Simulation summary

AlSb (aluminium antimonide) in F4̄3m, #216, recoiling Al atom, E_recoil = 9.95 eV, single run, T = 0 K, N = 144 atoms, CN = 4 (Sb), PKA direction [-1 1 0.2], 43° off the PKA→Sb bond vector, impact parameter b = 0.6 Å to Al 4.3 Å ahead
functional: r2SCAN molecular dynamics
PKA kinetic energy at t = 408.7 fs: 0.15 eV
PKA kinetic energy at t = 608.36 fs: 0.34 eV

GaInAs₂, recoiling As atom, zinc blende with CuAu ordering, recoil atom bonded to 2 Ga and 2 In, 144-atom cell, T = 0 K, recoil about 3° off [11̄1̄], 66° away from the closest nearest-neighbour bond direction, passing 2.3 Å from the As atom 3.7 Å ahead, one MD trajectory, recoil energy 10.9 eV
functional: r2SCAN molecular dynamics
PKA kinetic energy at t = 61.61 fs: 3.61 eV
PKA kinetic energy at t = 94.03 fs: 1.36 eV
PKA kinetic energy at t = 135.67 fs: 0.53 eV
PKA kinetic energy at t = 203.17 fs: 0.24 eV
PKA kinetic energy at t = 300.67 fs: 0.24 eV
PKA kinetic energy at t = 450.67 fs: 0.07 eV

Sb₂Te₃ (antimony tritelluride), recoiling Te atom, tetradymite structure, PKA bonded to 6 Sb, 140-atom supercell at 0 K, r2SCAN+rVV10 lattice constants, recoil direction [0.61 -1 0.39 -0.08], 37° off the nearest bond direction, impact parameter 1.6 Å to the Te atom 4.0 Å ahead, single trajectory at a PKA energy of 20.6 eV
functional: r2SCAN molecular dynamics
PKA kinetic energy at t = 78.21 fs: 3.84 eV
PKA kinetic energy at t = 117.59 fs: 0.23 eV
PKA kinetic energy at t = 179.64 fs: 0.42 eV
PKA kinetic energy at t = 262.14 fs: 0.60 eV
PKA kinetic energy at t = 397.14 fs: 0.15 eV
PKA kinetic energy at t = 592.14 fs: 0.85 eV

Si₂N₂O (disilicon dinitride oxide), recoiling N atom, sinoite-type, c < b < a setting, 3-coordinated by Si, 200-atom cell, T = 0 K, PKA direction ~3° from [100], 59° from the closest bond direction, passing 1.1 Å from the O atom 2.5 Å ahead, one run, E_PKA = 18.8 eV
functional: r2SCAN molecular dynamics
PKA kinetic energy at t = 26.95 fs: 3.27 eV
PKA kinetic energy at t = 38.87 fs: 2.14 eV
PKA kinetic energy at t = 59.47 fs: 0.85 eV
PKA kinetic energy at t = 89.31 fs: 0.35 eV
PKA kinetic energy at t = 131.42 fs: 0.02 eV
PKA kinetic energy at t = 194.57 fs: 0.04 eV